First-principles data

formula	symmetry	system	functional	strain energy [meV/atom]	⟨σ_∥⟩ (tension positive) [GPa]
ZnMg4S3Se2	R3m, no. 160	+0.5% (0001) biaxial strain	PET-OMat-S (machine-learned potential)	0.357	0.480